Within HSE06 on r²SCAN+rVV10 geometries, La-doped antipolar orthorhombic Pbca Hf0.5Zr0.5O2 with 6.25% La on the cation sites and 1.56% charge-compensating O vacancies on the O sites (on a (111) polar-phase template at +3% epitaxial strain, in its own energetically favored orientation, one Hf15Zr15La2O63 quasirandom configuration) (remark: not checked against measurements) is found to have a calculated energy band gap (counting any defect levels) of 5.41 eV.

a shorted SrRuO3(001)/BaTiO3(001)/SrRuO3(001) MFM stack (tetragonal P4mm ferroelectric, RuO2 electrode termination) (17 cation planes thick, ending in BaO, cubic perovskite SrRuO3 strained to fit the film, abrupt single-domain model, with Ca in place of all the outermost cations at its top interface, at the top electrode) was studied in spin-polarized r²SCAN+rVV10 on geometries relaxed without spin (remark: the same calculation in r2SCAN+rVV10 missed its lab check; sensitive to spin; a band edge is near the Fermi level in r2SCAN+rVV10, so carriers may spill into the film; includes any change in the interface's bonding), where its electron barrier with polarization pointing away from the electrode minus that with it pointing toward the electrode equals 0.73 eV.

A Si atom (bonded to 3 Cl and Si) of intact adsorbed Si2Cl6 on (0001)-oriented β-Si3N4 with surface concentrations of 6.0 × 10¹⁴ NH2/cm² and 6.0 × 10¹⁴ NH/cm² (areal coverage of 0.67 per square nanometer) was studied in PBEsol ΔSCF on r²SCAN+rVV10 geometries (remark: not checked against measurements), where its ΔBE(Si 2p3/2) vs. Si bonded to 3 Cl and Si in Si2Cl6(g) equals -2.52 eV.

MoCl5 adsorbed on a full inhibitor layer of HCOOH (bound by HCOOH → CHO2* + ½ H2; 5.6 per nm²) on bare TiN(100) surface (surface cell area 1.78 nm²) was studied in rev-vdW-DF2//r²SCAN+rVV10 (remark: not checked against measurements; the adsorbed precursor is ionized, so this holds only at about one per cell), where its molecular adsorption energy (negative if bound) equals -1.12 eV.

tetragonal (P42/nmc) Hf0.5Zr0.5O2 with B on 12.5% of the cation sites and compensating vacancies on 3.12% of the O sites (stress-free, one quasi-random Hf14Zr14B4O62 cell) was studied in r²SCAN+rVV10 (remark: the tetragonal cell is distorted, and is tetragonal only on average), where its cell volume divided by the number of cation sites equals 32.56 Å3.

Within rev-vdW-DF2, CF4(ads) on clean Ir(111) (non-dissociative adsorption, θ = 0.98 nm⁻²) (remark: the same calculation in r2SCAN+rVV10 missed its lab check) is found to have an energy of adsorption, negative when adsorption is favorable of -0.16 eV.

aqueous [Sr(SO4)(H2O)7] (dodecahedral, singlet, ligand bound by 1 sulfuryl O; ligand, in any protonation state: sulfate) was studied in ωB97M-V/SMD//B3LYP-D4 with no outer waters, where its Wiberg bond order from Sr to the ligand's sulfuryl O equals 0.05, its lowest Sr–OH2 Wiberg bond index equals 0.04 and its max Wiberg BO for Sr–aqua bonds equals 0.06.

Within DD-r²SCAN, a substitutional As dopant neighboring a C vacancy (AsC–VC) in cubic diamond (C) (lowest formation energy configuration for each q) is found to have a charge-state -1 relaxation volume, Fermi level pinned to the valence band edge of 4.9 Å3, a ΔV_rel (q = -1, E_F = E_C) of 4.1 Å3, a strain derivative of the defect formation energy, dE_f/dε, for biaxial tension in the (001) plane, q = -1, E_F at the VBM of -258 meV/%, a lowest slope of formation energy vs. tensile strain among defect orientations, uniaxial stress along [110], charge -1, Fermi level at the valence band maximum of -305 meV/% and an upper limit over orientations of the formation energy vs. tensile strain slope, uniaxial stress along [110], charge -1, Fermi energy at the valence band edge of 50 meV/%.

gaseous SiH(OMe)2⁺ (singlet, cation of: hydridodimethoxosilicon) was studied in ωB97X-D3(BJ), where its charge on the Si atom from Hirshfeld population analysis (HPA) equals 0.83 e, its net Hirshfeld charge on the single-atom hydrogen ligand of the central silicon equals 0.03 e and its Hirshfeld fragment charge of each methoxido ligand equals 0.07 e.

Within a collision-limit estimate on ωB97M-V//PBE0-D3(BJ), the gas-phase reaction ZnCl(NEtMe) → Zn(NEtMe) + Cl (remark: not checked against measurements) is found to have an upper bound on log10(k∞/s⁻¹) at 200 °C of -33.0, an upper bound on log10(k∞/s⁻¹) at 300 °C of -24.2 and an upper bound on log10(k∞/s⁻¹) at 400 °C of -18.1.

Within ωB97M-V/SMD//B3LYP-D4, the aqueous cleavage of the Si-O bond of Si(OSi(OH)3)2F-OSi(OH)3 (a cluster model of SiO2) by F⁻ (extra explicit waters: 3, etchant: 1 M, mechanism: associative) (remark: this method missed its lab check) is found to have a Gibbs free energy barrier at 25 °C (largest rise from the reactants or any preceding minimum) of 68.1 kJ mol⁻¹, a per-bond log10 TST rate (rate in s⁻¹) for 1 M etchant at T = 25 °C of 0.9 and a log10 of the dilute-limit bimolecular TST rate constant per bond in M⁻¹ s⁻¹ at 25 °C of 3.4.

Within HSE06 on r²SCAN geometries, an O atom (bonded to 2 In, 1 Ga and 1 Zn at 1.98 to 2.16 Å) in a-InGaZnO4 (cooling rate 3 K/ps) (melt-quench model no. 1, without defects) (remark: such values missed their lab check; a learned potential made the glass) is found to have a ¹⁷O quadrupole coupling C_Q (eQV_zz/h) of 1.34 MHz.